Computed values

## Ca3Cd2P4 in C2/m
HSE06 hybrid DFT results
volume: 22.4 Å³/atom

## Al3Ga2P5 in R3m, external pressure of 1 GPa
r2SCAN meta-GGA results
volume: 20.2 Å³/atom

## In3AlN3Sb in P3m1
DFT (PBEsol) results
lowest q = 0 optical phonon frequency ν_opt (minus sign if imaginary): 40.30 cm-1

## GaCuNaBO4 in I-4
DFT (PBEsol) results
C33: 124.4 GPa
C44: 79.70 GPa
νH: 0.343
polycrystalline longitudinal elastic wave velocity vl: 6.382 km/s
polycrystalline transverse sound velocity: 3.119 km/s
Debye temperature from elastic constants: 484.2 K

## In2RhY in Cmcm
r²SCAN+SOC results
electronic density of states near the Fermi level (within about 0.2 eV): 0.519 states/eV per atom

## B2 PdCu in Pm-3m, -1.5% biaxial strain in the (111) plane
PET-OMAD-S (machine-learned potential) results
remark: without LO-TO splitting
top zone-centre optical mode: 240 cm-1

## Cd4K2Cs2AsP3 in Cm
DFT (PBEsol) results
remark: without LO-TO splitting
top zone-centre optical mode: 298 cm-1

## θ-MnN in I4/mmm, -3% uniaxial strain along [110]
HSE06 hybrid DFT results
volume: 9.4 Å³/atom

## Zn4GeSe5 in I4
DFT (PBEsol) results
volume: 20.0 Å³/atom

## half-Heusler TiIrAs in F-43m, +0.5% biaxial strain in the (001) plane
vdW-DF-C09 results
volume: 17.2 Å³/atom

## ScInNa2S4 in P-3m1
r²SCAN-L results
volume: 20.6 Å³/atom

## W4Ta in R-3m, (11-20) plane strained biaxially by +2%
DFT (PBEsol) results
remark: without LO-TO splitting
top zone-centre optical mode: 201 cm-1

## ZnMg3S3Te in Pm
r2SCAN meta-GGA results
me*: 0.25 m0

## SnGe5 in Imm2
WC results
volume: 24.8 Å³/atom

## Ag2PdY3 in P4/mmm, external pressure of 1.5 GPa
r2SCAN meta-GGA results
remark: without LO-TO splitting
top zone-centre optical mode: 165 cm-1

## CdAu2Sr in R-3m, lattice parameters set to SrAu2In values
SOGGA11 results
electronic density of states near the Fermi level (within about 0.2 eV): 0.430 states/eV per atom
Fermi-surface average of vF: 8.195 10⁵ m/s